Simulation summary

[DFT-HSE06] K2Pd(CN)4 (space group P21/c): calculated band gap = 5.47 eV
[DFT-HSE06] SrGeF6 (strontium hexafluorogermanate) (space group R-3, rhombohedral): calculated band gap = 8.79 eV
[DFT-HSE06] KTl2BiCl6 (space group R3, rhombohedral): calculated band gap = 4.48 eV
[DFT-r2SCAN] NaLi2(CO3)2 (space group P-1): calculated band gap = 0.00 eV
[r2SCAN+rVV10] CsScPo2 (space group P63/mmc, hexagonal): calculated band gap = 0.93 eV
[DFT-HSE06] Zn3Mn3O8 (space group C2/m, monoclinic): calculated band gap = 1.46 eV
[DFT-r2SCAN] Pd9Au2In (space group P4/mmm): calculated band gap = 0.00 eV
[DFT-HSE06] RbV2O4(IO3)3 (space group Ima2, orthorhombic): calculated band gap = 2.72 eV